{"formula": "rhombohedral AlZnScO4", "sg": "R3m", "case": "biaxially strained by -3% in the (0001) plane", "xc": "GGA-PBEsol", "unit cell dimension a [Å]": 3.118, "lattice constant c [Å]": 25.87, "ρ [g/cm³]": 4.606, "⟨d_NN⟩ [Å]": 1.910, "d_min(Al–first shell) [Å]": 1.800, "maximum distance from Al to its first-shell neighbors [Å]": 1.911}
{"formula": "hexagonal MoWTe4", "sg": "P-6m2", "case": "under 6 GPa pressure", "xc": "rev-vdW-DF2", "unit cell dimension a [Å]": 3.448, "lattice constant c [Å]": 13.34, "ρ [g/cm³]": 9.552, "⟨d_NN⟩ [Å]": 2.705, "d_min(W–first shell) [Å]": 2.710, "maximum distance from W to its first-shell neighbors [Å]": 2.710}
{"formula": "ZrSiC2", "sg": "P63mc", "case": "+1.2% biaxial strain in the (0001) plane", "xc": "GGA-PBEsol", "unit cell dimension a [Å]": 3.325, "lattice constant c [Å]": 11.14, "ρ [g/cm³]": 4.461, "⟨d_NN⟩ [Å]": 1.979, "d_min(Si–first shell) [Å]": 1.900, "maximum distance from Si to its first-shell neighbors [Å]": 1.999}
{"formula": "cubic PrBa2SbO6", "sg": "Fm-3m", "xc": "GGA-PBEsol", "unit cell dimension a [Å]": 8.550, "ρ [g/cm³]": 6.729, "⟨d_NN⟩ [Å]": 2.241, "d_min(Sb–first shell) [Å]": 2.013, "maximum distance from Sb to its first-shell neighbors [Å]": 2.013, "experiment": "a = 8.572 Å, density = 6.676 g/cm³"}